| Compound | Symmetry | Theory | Result |
|---|---|---|---|
| W6SrS8 | No. 148 | DFT (r2SCAN) | mean Sr Bader volume 18.6 Å3; mean W Bader volume 13.8 Å3; mean S Bader volume 23.4 Å3 |
| MnNi5S | P4/mmm | DFT (r2SCAN) | mean Mn Bader volume 10.3 Å3; mean Ni Bader volume 11.4 Å3; mean S Bader volume 13.4 Å3 |
| Al6Fe10B | No. 162 | DFT (r2SCAN) | mean Fe Bader volume 15.2 Å3; mean Al Bader volume 7.7 Å3; mean B Bader volume 9.8 Å3 |
| Mg2TeSe | No. 166 | DFT (r2SCAN) | mean Mg Bader volume 6.5 Å3; mean Te Bader volume 43.0 Å3; mean Se Bader volume 37.5 Å3 |
| Am4CeN5 | No. 166 | DFT (r2SCAN) | mean Ce Bader volume 16.9 Å3; mean Am Bader volume 18.4 Å3; mean N Bader volume 13.6 Å3 |
| SrB5O7F3 | Cmc21 | DFT (r2SCAN) | mean Sr Bader volume 16.1 Å3; mean B Bader volume 1.3 Å3; mean O Bader volume 15.0 Å3; mean F Bader volume 15.5 Å3 |
| Ti2NiRhSb2 | R3m | DFT (r2SCAN) | mean Ti Bader volume 11.2 Å3; mean Ni Bader volume 15.6 Å3; mean Rh Bader volume 21.0 Å3; mean Sb Bader volume 25.0 Å3 |
| NbInSr2O6 | No. 225 | DFT (r2SCAN) | mean Sr Bader volume 17.1 Å3; mean In Bader volume 10.6 Å3; mean Nb Bader volume 8.5 Å3; mean O Bader volume 13.9 Å3 |
| PdMn4Hf5 | No. 123 | DFT (r2SCAN) | mean Hf Bader volume 15.4 Å3; mean Mn Bader volume 18.1 Å3; mean Pd Bader volume 21.0 Å3 |
| Bi4Pd5 | No. 12 | DFT (r2SCAN) | mean Pd Bader volume 18.7 Å3; mean Bi Bader volume 23.5 Å3 |
| PuSrBr6 | No. 148 | r2SCAN+U | mean Sr Bader volume 20.3 Å3; mean Pu Bader volume 19.3 Å3; mean Br Bader volume 41.3 Å3 |
| Bi2Co | No. 12 | r2SCAN+rVV10 | mean Co Bader volume 13.5 Å3; mean Bi Bader volume 28.9 Å3 |
| ludwigite-type Ni5SnO10B2 | No. 62 | r2SCAN+U | mean Ni Bader volume 8.8 Å3; mean Sn Bader volume 9.7 Å3; mean B Bader volume 1.6 Å3; mean O Bader volume 11.8 Å3 |
| ZrY3O6 | No. 148 | DFT (r2SCAN) | mean Y Bader volume 13.3 Å3; mean Zr Bader volume 14.0 Å3; mean O Bader volume 15.2 Å3 |
| Ag2NO3Cl | No. 62 | DFT (r2SCAN) | mean Ag Bader volume 18.6 Å3; mean N Bader volume 5.4 Å3; mean Cl Bader volume 24.0 Å3; mean O Bader volume 12.5 Å3 |
| Ac3V2N6 | I4/mmm | DFT (r2SCAN) | mean Ac Bader volume 21.4 Å3; mean V Bader volume 8.5 Å3; mean N Bader volume 13.9 Å3 |
| Cu2Ba3Sb4 | No. 12 | r2SCAN+rVV10 | mean Ba Bader volume 29.7 Å3; mean Cu Bader volume 18.5 Å3; mean Sb Bader volume 41.3 Å3 |
| InCuTb | No. 189 | DFT (r2SCAN) | mean Tb Bader volume 18.2 Å3; mean Cu Bader volume 20.0 Å3; mean In Bader volume 24.6 Å3 |
| SrBiS2F | P4/nmm | r2SCAN+rVV10 | mean Sr Bader volume 17.0 Å3; mean Bi Bader volume 23.0 Å3; mean S Bader volume 29.8 Å3; mean F Bader volume 13.3 Å3 |
| Au2RhSr6 | No. 14 | DFT (r2SCAN) | mean Sr Bader volume 29.6 Å3; mean Rh Bader volume 46.7 Å3; mean Au Bader volume 54.5 Å3 |
| InCuBr4 | No. 112 | r2SCAN+rVV10 | mean Cu Bader volume 15.6 Å3; mean In Bader volume 19.1 Å3; mean Br Bader volume 35.7 Å3 |
| Al20Cr2Ho | No. 227 | DFT (r2SCAN) | mean Ho Bader volume 16.7 Å3; mean Cr Bader volume 19.1 Å3; mean Al Bader volume 15.7 Å3 |
| Au7Ca2Ge2 | No. 12 | DFT (r2SCAN) | mean Ca Bader volume 13.7 Å3; mean Au Bader volume 23.4 Å3; mean Ge Bader volume 18.3 Å3 |
| Zr3CaK2O8 | No. 160 | DFT (r2SCAN) | mean K Bader volume 21.4 Å3; mean Ca Bader volume 11.7 Å3; mean Zr Bader volume 10.6 Å3; mean O Bader volume 17.3 Å3 |
| TiK8P4 | No. 227 | r2SCAN+rVV10 | mean K Bader volume 23.6 Å3; mean Ti Bader volume 11.6 Å3; mean P Bader volume 46.6 Å3 |
| Al7ScN8 | No. 8 | DFT (r2SCAN) | mean Sc Bader volume 9.1 Å3; mean Al Bader volume 3.9 Å3; mean N Bader volume 17.2 Å3 |
| HfY2S5 | No. 62 | DFT (r2SCAN) | mean Y Bader volume 14.2 Å3; mean Hf Bader volume 12.1 Å3; mean S Bader volume 24.3 Å3 |
| SrNiSn3 | I4mm | DFT (r2SCAN) | mean Sr Bader volume 20.0 Å3; mean Ni Bader volume 17.8 Å3; mean Sn Bader volume 28.3 Å3 |
| AuMg23Y6 | No. 225 | DFT (r2SCAN) | mean Y Bader volume 21.3 Å3; mean Mg Bader volume 24.7 Å3; mean Au Bader volume 39.9 Å3 |
| strontium monogermanide | No. 62 | DFT (r2SCAN) | mean Sr Bader volume 21.7 Å3; mean Ge Bader volume 35.6 Å3 |
| Zn3GeTe2F6 | No. 5 | DFT (r2SCAN) | mean Zn Bader volume 14.5 Å3; mean Ge Bader volume 5.5 Å3; mean Te Bader volume 37.1 Å3; mean F Bader volume 13.5 Å3 |
| Zn2Cu2CaSr | No. 164 | DFT (r2SCAN) | mean Sr Bader volume 20.7 Å3; mean Ca Bader volume 14.2 Å3; mean Cu Bader volume 24.5 Å3; mean Zn Bader volume 24.0 Å3 |